1. ordered AgBr0.25Cl0.75 (space group Pm-3m): r2SCAN meta-GGA static k value 12.0